DFT results

WC (space group P-6m2), bound S–vacancy pair, with the vacancy on the W site,
functional: RPBE on rescaled r2SCAN geometries
remark: not checked against measurements
log10 of the vacancies per host atom needed to trap half of the S (100 °C): -72.1
log10 of the vacancies per host atom needed to trap half of the S (400 °C): -40.2
log10 of the vacancies per host atom needed to trap half of the S (800 °C): -25.4

Ni2Al3 (space group P-3m1), bound S–vacancy pair, with the vacancy on the Ni site,
functional: r2SCAN meta-GGA
remark: not checked against measurements; the lowest interstitial has a host atom off its site, which may take a high barrier to reach; in the undisturbed crystal it would dissolve less, bind to vacancies more strongly and perhaps move faster
log10 of the vacancies per host atom needed to trap half of the S (100 °C): -18.9
log10 of the vacancies per host atom needed to trap half of the S (400 °C): -10.4
log10 of the vacancies per host atom needed to trap half of the S (800 °C): -6.4